DFT results

According to HSE06 (relaxed in HSE06), interstitial H in loosely packed, low-density amorphous InGaZnO4 (4.75 g/cm³) (remark: a learned potential made the glass; not checked against measurements; the RPA puts such levels lower in energy) has a standard deviation among samples of the +1/-1 charge-state transition level, taking the energetically most favourable site for each charge and only hydridic H at charge -1 of 0.14 eV and a σ over samples of E(+1/-1), each charge state at its most stable site of 0.13 eV.